Calculated properties

According to r2SCAN, an O atom (bonded to 2 In and 2 Zn; 3.47 Å from the defect) at an O vacancy holding one H (charge -1; as H on metal; the missing O was bonded to 1 In and 3 Zn; nearest metals In at 1.4 Å, Zn at 2.2 Å, Zn at 2.4 Å, Zn at 3.0 Å and In at 3.2 Å) in InGaZnO₄ (amorphous) (remark: such values missed their lab check; a learned potential made the glass; metals trap two of the electrons, and in HSE06 such forms are almost never as stable as charge +1; includes a lasting rearrangement of the glass) has a ¹⁷O quadrupolar coupling constant C_Q of 3.64 MHz and a quadrupole asymmetry parameter η of 0.71.